Simulation summary

At the DFT-HSE06 level, monoclinic BaYMnTe4 (P2_1/m) shows a theoretical bandgap energy of 0.6 eV.
At the DFT-HSE06 level, monoclinic Sr2CaPbS4 (P2/m) shows a theoretical bandgap energy of 3.1 eV.
According to DFT-HSE06, tetragonal NaTlMg2F6 (P4/mmm) has a theoretical bandgap energy of 5.7 eV.
At the DFT-r2SCAN level, tetragonal Mn2WAl (P4/mmm) shows a theoretical bandgap energy of 0.0 eV.